r²SCAN+rVV10 predicts that PtCo2 (Cmcm) has a cell volume per atom of 12 A^3/atom.